DFT results

zinc-blende GaP (F-43m, cubic), (O<sub>P</sub>–Si<sub>Ga</sub>) defect complex, charge 0, Cs symmetry, atom: the defect's O, with 1 Si and 1 Ga as neighbours by DFT-r2SCAN => Si–O–Ga bond angle 145 deg